DFT results

At the vdW-DF level, ZrPt6Ag [P4/mmm] (-1.2% biaxial strain in the (001) plane) shows a calculated bandgap energy of 0.00 eV.
At the BEEF-vdW level, PdFeS2 [P-6m2, #187] (at 16 GPa) shows a DOS near E_F (about ±0.2 eV) of 0.762 states/eV per atom and an average electron speed at the Fermi level of 3.017 10⁵ m/s.
According to DFT-r2SCAN, AlGaMg6 [P4/mmm, #123] has a DOS near E_F (about ±0.2 eV) of 0.369 states/eV per atom.
According to DFT-r2SCAN, Au5InF8 [C2/m] has a heat of formation of -1.20 eV per atom.
At the DFT-r2SCAN level, Ga3Al3Sb2PAs3 [Cm] (+1.5% uniaxial strain along [100]) shows a volume per atom of 24.5 Å^3/atom.
At the DFT-r2SCAN level, Al4Ga4Sb5As3 [P3m1, #156] shows a heat of formation of -0.31 eV per atom.
According to DFT-PBEsol, Co2Ni3Pd3 [P2/m] (-2% uniaxial strain along [010]) has a volume per atom of 12.0 Å^3/atom.
According to DFT-r2SCAN, Cu2NiSn [P4/mmm] (-4.5% uniaxial strain along [110], other dimensions held) (remark: without LO-TO splitting) has a highest phonon wavenumber at q = 0 (without LO–TO splitting) of 277 cm^-1.